Simulation summary

Compound	Case	Method	Result
Ge(NMe2)4 adsorbed on hydroxylated α-Al2O3(0001), with 15.3 bridging OH per nm²	adsorbed as the whole molecule, 0.73 per square nanometre	r2SCAN+rVV10	shortest hydrogen bond (O-H···N, from the surface's H to the acceptor) 2.12 Å; largest change in Ge-N bond length on adsorption 0.020 Å; largest change in C-N bond length on adsorption 0.015 Å; largest change in C-H bond length on adsorption 0.013 Å
benzotriazole adsorbed on β-Si3N4(0001) with 6.0 F and 6.0 NH per nm²	adsorbed as the whole molecule, 0.67 per square nanometre	r2SCAN+rVV10	shortest hydrogen bond (N-H···N, from the surface's H to the acceptor) 2.06 Å
SiMe2Cl2 adsorbed on α-cristobalite SiO2(101) with 4.9 single silanols per nm²	adsorbed as the whole molecule, 0.61 per square nanometre	r2SCAN+rVV10	shortest hydrogen bond (O-H···Cl, from the surface's H to the acceptor) 2.31 Å; largest change in Si-Cl bond length on adsorption 0.047 Å